amorphous GaZnO_x (Ga/Zn = 1/2), Zn atom (bonded to 4 O; 2.39 Å from the defect) (the lower in shift of 2 such) at interstitial H (charge -1; as a hydroxyl; nearest metals Zn at 2.4 Å, Zn at 2.4 Å, Zn at 2.4 Å, Zn at 2.7 Å and Ga at 2.9 Å) by DFT (r2SCAN) (remark: not checked against measurements; a learned potential made the glass; it may ionize in a larger cell; metals trap two of the electrons, and in HSE06 such forms are almost never as stable as charge +1; includes a lasting rearrangement of the glass; without the cell's charged background, about 0.2 eV higher per unit of positive charge; with the core hole its sign may differ) -> initial-state Zn 1s core-level binding energy shift relative to the Zn average in the defect-free film -0.59 eV, initial-state ΔBE(Zn 1s) vs. the same atom without the defect 0.05 eV
amorphous In-Ga-Zn-O (In:Ga:Zn = 1:3:6), Zn atom (bonded to 4 O; 3.24 Å from the defect) at an O vacancy holding one H (charge +1; as H on metal; the missing O was bonded to 4 Zn; nearest metals Zn at 2.0 Å, Zn at 2.0 Å, Zn at 2.9 Å, Zn at 2.9 Å and Zn at 3.3 Å) by DFT (r2SCAN) (remark: not checked against measurements; a learned potential made the glass; without the cell's charged background, about 0.2 eV higher per unit of positive charge; with the core hole its sign may differ) -> initial-state Zn 1s core-level binding energy shift relative to the Zn average in the defect-free film 0.45 eV, initial-state ΔBE(Zn 1s) vs. the same atom without the defect 0.15 eV
amorphous GaZnO_x (Ga/Zn = 1/1), Zn atom (neighbours O at 1.90, 1.97 and 2.05 Å; H at 1.65 Å; nearest metal Zn at 2.99 Å; 1.65 Å from the defect) at interstitial H (charge -1; as H on metal; nearest metals Zn at 1.6 Å, Zn at 1.8 Å, Ga at 2.8 Å, Zn at 2.9 Å and Zn at 2.9 Å) by DFT (r2SCAN) (remark: not checked against measurements; a learned potential made the glass; usually not the lowest form at this charge; without the cell's charged background, about 0.2 eV higher per unit of positive charge; with the core hole its sign may differ) -> initial-state Zn 1s core-level binding energy shift relative to the Zn average in the defect-free film -0.22 eV, initial-state ΔBE(Zn 1s) vs. the same atom without the defect -0.84 eV
amorphous GaZnO_x (Ga/Zn = 1/5), Zn atom (bonded to 4 O; 3.62 Å from the defect) at interstitial H (charge -1; as a hydroxyl; nearest metals Zn at 2.3 Å, Zn at 2.3 Å, Ga at 2.4 Å, Zn at 2.4 Å and Zn at 2.6 Å) by DFT (r2SCAN) (remark: not checked against measurements; a learned potential made the glass; it may ionize in a larger cell; metals trap two of the electrons, and in HSE06 such forms are almost never as stable as charge +1; without the cell's charged background, about 0.2 eV higher per unit of positive charge; with the core hole its sign may differ) -> initial-state Zn 1s core-level binding energy shift relative to the Zn average in the defect-free film -0.24 eV, initial-state ΔBE(Zn 1s) vs. the same atom without the defect 0.06 eV
amorphous InZnO_x (In/Zn = 1/3), Zn atom (bonded to 4 O; 2.34 Å from the defect) at an O vacancy holding two H (charge +2; as one H on metal and a hydroxyl; the missing O was bonded to 1 In and 3 Zn; nearest metals In at 1.9 Å, Zn at 2.2 Å, Zn at 2.2 Å, Zn at 2.3 Å and In at 3.3 Å) by DFT (r2SCAN) (remark: not checked against measurements; a learned potential made the glass; without the cell's charged background, about 0.2 eV higher per unit of positive charge; with the core hole its sign may differ) -> initial-state Zn 1s core-level binding energy shift relative to the Zn average in the defect-free film -0.06 eV, initial-state ΔBE(Zn 1s) vs. the same atom without the defect 0.14 eV
amorphous InZnO_x (In/Zn = 1/2), Zn atom (neighbours O at 1.99, 2.00 and 2.01 Å; H at 1.61 Å; nearest metal Zn at 3.05 Å; 1.61 Å from the defect) at interstitial H (charge -1; as H on metal; nearest metals Zn at 1.6 Å, Zn at 1.8 Å, Zn at 2.5 Å, In at 2.9 Å and Zn at 3.3 Å) by DFT (r2SCAN) (remark: not checked against measurements; a learned potential made the glass; usually not the lowest form at this charge; without the cell's charged background, about 0.2 eV higher per unit of positive charge; with the core hole its sign may differ) -> initial-state Zn 1s core-level binding energy shift relative to the Zn average in the defect-free film 0.27 eV, initial-state ΔBE(Zn 1s) vs. the same atom without the defect 0.52 eV
amorphous In-Ga-Zn-O (In:Ga:Zn = 2:1:3), Zn atom (bonded to 4 O; 2.57 Å from the defect) at an O vacancy holding two H (charge +2; as one H on metal and a hydroxyl; the missing O was bonded to 2 In and 2 Zn; nearest metals In at 2.1 Å, In at 2.2 Å, Zn at 2.6 Å, Zn at 3.1 Å and Zn at 3.2 Å) by DFT (r2SCAN) (remark: not checked against measurements; a learned potential made the glass; without the cell's charged background, about 0.2 eV higher per unit of positive charge; with the core hole its sign may differ) -> initial-state Zn 1s core-level binding energy shift relative to the Zn average in the defect-free film 0.66 eV, initial-state ΔBE(Zn 1s) vs. the same atom without the defect 0.44 eV
amorphous InZnO_x (In/Zn = 1/5), Zn atom (bonded to 4 O; 3.31 Å from the defect) at an O vacancy holding one H (charge -1; as H on metal; the missing O was bonded to 1 In and 3 Zn; nearest metals Zn at 1.7 Å, Zn at 1.9 Å, In at 2.1 Å, Zn at 2.6 Å and Zn at 2.9 Å) by DFT (r2SCAN) (remark: not checked against measurements; a learned potential made the glass; it may ionize in a larger cell; metals trap two of the electrons, and in HSE06 such forms are almost never as stable as charge +1; without the cell's charged background, about 0.2 eV higher per unit of positive charge; with the core hole its sign may differ) -> initial-state Zn 1s core-level binding energy shift relative to the Zn average in the defect-free film -0.05 eV, initial-state ΔBE(Zn 1s) vs. the same atom without the defect 0.24 eV